Computed values

| Crystal | Space group | Case | Theory | Remark | Result |
|---|---|---|---|---|---|
| FeRhCo2 | I-4m2, No. 119 | - | PBEsol | - | electronic density of states near the Fermi level (within about 0.2 eV) 1.548 states/eV per atom; avg. Fermi velocity vF 2.284 10⁵ m/s; near-EF spin polarization -2.11 %; Hill-averaged shear modulus GH 99.29 GPa; Young's modulus E in the Hill approximation 251.0 GPa; elastic stiffness constant C11 251.8 GPa |
| Ti2Ni2Al | P4/mbm, No. 127 | (100)-oriented surface, 13.4-Å-thick slab | HSE06 | doubtful: it includes the strain energy of another functional's geometry | surface energy σ 2.50 J m-2 |
| Mg2Rh3In | P4/mmm, No. 123 | - | SCAN+rVV10 | - | electronic density of states near the Fermi level (within about 0.2 eV) 0.399 states/eV per atom |
| Z-phase TaCrN | P4/nmm | (110) surface, 8.5 Å film | r2SCAN | - | electronic density of states near the Fermi level (within about 0.2 eV) 0.376 states/eV per atom |